Simulation summary

- MgHgSeTe (Pmm2): DFT (LDA) mean atomic volume 30.3 Å^3/atom